Q: What does LDA give for tetragonal LiNaCs₂Se₂ (space group P4̄m2, No. 115) (remark: doubtful: it includes the strain energy of another functional's geometry)?
A: The energy of mixing from CsNaSe and CsLiSe in the P4/nmm structure is 22.48 meV/atom.